DFT results

With HSE06, we obtain for Liᵢ (q = 0) in trigonal MgZn₃SSe₃ (P3m1, #156) (32-atom supercell, elemental reference states) (remark: doubtful: it includes the strain energy of another functional's geometry) an energy of formation of 1.1 eV. With HSE06, we obtain for V(Hg) (q = 0) (site 1 of 4) in monoclinic magnesium cadmium mercury telluride (Mg₂CdHg₄Te₇) (Cm, #8) (calculated in a cell of 42 atoms) a calculated energy of the lowest unoccupied state relative to the highest occupied state of 0.000 eV. With M06-2X, we obtain for Ca2Sb2O7 (Imma) a calculated width of the largest electronic gap close to E_F of 7.254 eV and a calculated energy of the lowest unoccupied state relative to the highest occupied state of 7.254 eV. As measured, it has a band gap of 3.6 eV (powder). Calculations on Pt2Co3Cu3 (C222) with r2SCAN (remark: doubtful: the cell and its end members may not have kept one structure) yield a ΔH_mix relative to PtCu₃ (I4/mmm) and PtCo₃ (I4/mmm) of 88.38 meV per atom. With SOGGA, we obtain for V(Ni) (q = 0) (site 1 of 2) in hexagonal TaNi₆Ga intermetallic (P6̄m2, #187) (24-atom supercell, elemental reference states) (remark: doubtful: it includes the strain energy of another functional's geometry) an energy of formation of 2.0 eV. With r2SCAN, we obtain for trigonal yttrium scandium sulfide (YSc₂S₃) (P3̄m1, #164) a N(E) within ~0.2 eV of E_F of 0.472 states/eV per atom. With r2SCAN, we obtain for the (001) surface of Zr4CuSe4S4 (F-43m) (15.6 Å film) an E_surf of 0.5 J m⁻². With LDA, we obtain for V(Sn) (q = 0) in orthorhombic Ba₅Ag₂Sn intermetallic (Fmmm, #69) (calculated in a cell of 32 atoms) a N(E) within ~0.4 eV of E_F of 0.873 states/eV per atom. With PBEsol, we obtain for orthorhombic MnPd₂Au₃Ni₆ intermetallic (Pmm2, #25) (remark: doubtful) a N(E) within ~0.4 eV of E_F of 1.434 states/eV per atom, a DOS spin polarization near E_F of -36.50 %, a maximum site-projected spin moment of 3.332 Bohr magnetons and a ΔH_mix relative to MnPd₅Ni₆ (Pmm2) and MnAu₅Ni₆ (Pmm2) of -7.234 meV per atom. Calculations on wolframite InNbO₄ with HSE06 yield a minimum distance between any two atoms of 1.873 angstrom. With r2SCAN, we obtain for Nbᵢ (q = 0) in trigonal ordered Ta₁.₇₅Nb₀.₂₅C (P3m1, #156) (calculated in a cell of 48 atoms) a maximum atomic displacement in the host lattice of 0.252 angstrom. With LDA, we obtain for the (110) surface of cubic NH₄At (P4̄3m, #215) (15.4 Å thick film) (remark: doubtful: it includes the strain energy of another functional's geometry) an E_surf of 0.2 J m⁻². Calculations on monoclinic calcium silver gallium nitride (Ca₂AgGaN) (P2₁/m, #11) with vdW-DF-C09 (remark: doubtful: it includes the strain energy of another functional's geometry) yield a formation energy of -0.7 eV atom⁻¹. With r2SCAN, we obtain for Si(Tl) in tetragonal copper thallium indium sulfide (Cu₂TlInS₄) (I4̄, #82) (substitution level 1/4) a lattice constant a of 5.542 angstrom, a lattice constant c of 11.11 angstrom, an average bond length at the dopant site (4 nearest neighbors) of 2.186 angstrom and a volume change per atom of -1.891 %. Calculations on the (112̄0) surface of trigonal La₂Pt₃NiIn₂ intermetallic (P3m1, #156) (4.6 Å thick film) with optB88-vdW yield a N(E) within ~0.2 eV of E_F of 0.561 states/eV per atom. With r2SCAN, we obtain for Ni(Co) in orthorhombic manganese cobalt boride (Mn₂CoB₂) (Cmmm, #65) (substitution level 1/6) an energy of substitution of 0.3 eV. With HSE06, we obtain for the (110) surface of tetragonal Au₅AgZn₄ intermetallic (P4/mmm, #123) (6.4 Å thick film) (remark: doubtful: it includes the strain energy of another functional's geometry) an E_surf of 0.9 J m⁻². With r²SCAN+rVV10, we obtain for cubic chromium silver zinc selenide (Cr₄AgZnSe₈) (F4̄3m, #216) a N(E) within ~0.4 eV of E_F of 0.305 states/eV per atom, a DOS spin polarization near E_F of 48.90 % and a maximum site-projected spin moment of 3.026 Bohr magnetons. With PET-OMAD-S (machine-learned potential), we obtain for Ca2Cu4Ga3Si (P-4m2) a formation energy of -0.3 eV atom⁻¹. With LDA, we obtain for the (10-10) surface of BaMg2FeH8 (P-3m1) (11.7 Å film) an ionization energy of 4.1 eV. Calculations on an ultrathin sheet of monoclinic zinc molybdenum fluoride (ZnMoF₆) (C2/m, #12) (2 layers thick) with LDA yield an electron work function of 6.2 eV. With r²SCAN+D3(BJ), we obtain for tetragonal tantalum vanadium oxide (Ta₂VO₆) (P4₂/mnm, #136) (remark: not the ground state) a maximum site-projected spin moment of 2.200 Bohr magnetons. Calculations on the (100) surface of Al3B2As5 (I-4m2) (7.4 Å film) with r2SCAN yield an avg. NN distance r_NN of 2.241 angstrom, a geometric slab thickness excluding atomic radii of 6.792 angstrom and a minimum distance between any two atoms of 2.011 angstrom. Calculations on trigonal Pt₂NiAgAl₆ intermetallic (P3m1, #156) with r2SCAN yield a N(E) within ~0.2 eV of E_F of 0.187 states/eV per atom. Calculations on F(O) (4-fold site) in M-type GdTaO₄ (doped with 12.5% fluorine) with PBEsol yield a net spin magnetic moment per cell of 13 Bohr magnetons and a maximum site-projected spin moment of 6.752 Bohr magnetons. With r2SCAN, we obtain for the (100) surface of orthorhombic tungsten molybdenum germanide (WMo₂Ge₆) (Fmmm, #69) (4.7 Å thick film) a N(E) within ~0.2 eV of E_F of 0.714 states/eV per atom. Calculations on the (0001) surface of rhombohedral CoPt₂Al₄ intermetallic (R3̄m, #166) (13.5 Å thick film) with PET-OMat-S (machine-learned potential) yield an E_surf of 1.2 J m⁻². With vdW-DF2, we obtain for Bi(Mn) (site 1 of 2) in orthorhombic cesium manganese selenide (Cs₂Mn₃Se₄) (Ibam, #72) (substitution level 1/12) (remark: not the ground state) a net spin magnetic moment per cell of 54 Bohr magnetons and a maximum site-projected spin moment of 4.274 Bohr magnetons. Calculations on Li(Zn) (6-fold site) in hexagonal TaZn₂ intermetallic (P6₃/mmc, #194) (substitution level 1/24) with HSE12 yield a N(E) within ~0.4 eV of E_F of 0.398 states/eV per atom. With rVV10, we obtain for an ultrathin sheet of triclinic TiS₂I₂ (P1̄, #2) (2 layers thick) an ionization energy of 5.9 eV. Calculations on Ge(Al) in cubic PdAl intermetallic (P2₁3, #198) (substitution level 1/16) with r2SCAN yield a lattice constant a of 4.869 angstrom, an average bond length at the dopant site (7 nearest neighbors) of 2.608 angstrom and a volume change per atom of 0.245 %. With PBEsol, we obtain for orthorhombic V₅MnRu₆ intermetallic (Cmmm, #65) (remark: not the ground state) a formation energy of -0.2 eV atom⁻¹.